DFT results

Crystal & Space group & Case & Functional & Remark & Result \\
\hline
tetragonal SnAuCu & I4/mmm, #139 & - & DFT-PBEsol & not checked against measurements & total Fermi surface area, summed over both spins 28.5 Å⁻²; average Fermi velocity 11.4 ×10⁵ m/s; density of states at the Fermi level 0.295 states/(eV atom) \\
reaction Rh(EtCp)(chd)* + O* → Rh(cyclo[C(CHCH3)CHCHCHCH])(chd)* + OH* on Rh(211) & - & chd: 1,3-cyclohexadiene & harmonic transition-state theory on optB88-vdW//rev-vdW-DF2 & the same calculation in rev-vdW-DF2 missed its lab check on barriers & 200 °C forward rate constant per site at unit coverages, log10(k/s⁻¹) -12.1; 300 °C forward rate constant per site at unit coverages, log10(k/s⁻¹) -7.6; 400 °C forward rate constant per site at unit coverages, log10(k/s⁻¹) -4.4; 300 °C reverse rate constant per site at unit coverages, log10(k/s⁻¹) -20.0 \\
a-SiC:H with 42 at.% H (modeled as Si₄₀C₄₄H₆₀) & - & reaction Si-Si + HF → Si-F + H-Si of one molecule with one Si-Si bond, at one 2.21 Å bond picked as typical, with the attacked Si bonded to 1 H, 2 C and 1 Si, and the leaving Si to 3 C and 1 Si at angles of 88°, 100° and 115° to the bond & r2SCAN+rVV10 & not checked against measurements; the glass is a bond-switching model & pre-reactive complex energy relative to the separated reactants (free molecule and empty glass) -0.43 eV \\
the reaction AlH(CH3)2F* → AlH(CH3)F* + CH3* on Al-terminated γ-TiAl(110) & - & - & rev-vdW-DF2 & this method puts whole depositions too far uphill & reaction energy with each species adsorbed separately -0.02 eV \\
vapor-phase conversion of Ti(CH₃)Cl₃ and AlH₃ into TiHCl₃ and AlH₂(CH₃) by exchange of ligands & - & - & PW6B95-D3(BJ)//ωB97X-D3(BJ) & not checked against measurements & enthalpy change of the reaction at 298 K 17.2 kJ/mol \\
amorphous In-Ga-Zn oxide (In:Ga:Zn = 1:2:1) & - & Ga atom (bonded to 5 O; to 4 O without the defect; 2.06 Å from the defect) at an O vacancy (charge 0; the missing O was bonded to 1 In and 2 Ga; nearest metals In at 1.6 Å, Ga at 1.7 Å, Ga at 2.1 Å, Ga at 3.5 Å and Ga at 3.7 Å) & LAK on r2SCAN geometries & such values missed their lab check; a learned potential made the glass & ⁷¹Ga quadrupole coupling C_Q (eQV_zz/h) 22.2 MHz \\
monoclinic ZnGaInO₄ & P2/m, #10 & Gaᵢ center, with its cations ordered, in its lowest form at each charge & hybrid DFT (HSE06) & the same atoms are lower as another defect; not checked against measurements & defect level E(+3/+1) − E_v, hydrostatic strain with ΔV/V₀ = -1.5% 2.817 eV; defect level E(+3/+1) − E_v, hydrostatic strain with ΔV/V₀ = +1.5% 2.786 eV; CTL (+3/+1) referenced to the valence band edge, -2% in-plane biaxial strain on (001) 2.983 eV; CTL (+3/+1) referenced to the valence band edge, +2% in-plane biaxial strain on (001) 2.622 eV; ε(+3/+1) − E_VBM under [100] uniaxial stress at -1% strain 2.812 eV; ε(+3/+1) − E_VBM under [100] uniaxial stress at +1% strain 2.789 eV \\
amorphous InZnO_x (In/Zn = 1/3) & - & Zn atom (bonded to 4 O; 3.80 Å from the defect) at an O vacancy (charge 0; the missing O was bonded to 1 In and 3 Zn; nearest metals Zn at 1.7 Å, In at 1.9 Å, Zn at 2.1 Å, Zn at 2.4 Å and Zn at 3.2 Å) & LAK on r2SCAN geometries & such values missed their lab check; a learned potential made the glass; it may ionize in a larger cell; the sign means little, as η is near 1 & zinc-67 quadrupolar coupling C_Q 14.4 MHz \\